compound & symmetry & theory & mean Bader charge (Ca) [e] & mean Bader charge (Ga) [e] & mean Bader charge (Ge) [e] \\
\hline
Ca5GaGe2 & I4/mcm & r2SCAN meta-GGA & 1.30 & -2.62 & -1.93 \\